Calculated properties

MgO(100) after 5.7 per nm² O-to-2 F replacements on the bare surface, recoil ejection of Mg from the surface, Mg kicked along the outward surface normal with 13.92 eV, bonded by 3 Mg-O and 2 Mg-F bonds, 2.27 Å beneath the topmost atom, 1.41 nm² supercell, T = 0 K, single trajectory / r²SCAN molecular dynamics / normal translational energy E_n of Mg at time 5.19 fs 13.01 eV / normal translational energy E_n of Mg at time 10.67 fs 10.95 eV / normal translational energy E_n of Mg at time 15.71 fs 8.66 eV / normal translational energy E_n of Mg at time 22.75 fs 5.92 eV / normal translational energy E_n of Mg at time 31.33 fs 3.96 eV / normal translational energy E_n of Mg at time 39.81 fs 2.96 eV